crystal & symmetry & system & theory & remark & energy relative to the R3 ordering with 71% unlike pairs [meV per atom] \\
\hline
SnLa$_{2}$SrO$_{6}$ & R3 & R3 order with 62% unlike pairs & r2SCAN & doubtful: a label or description may not fit the structure that was computed & -9.614 \\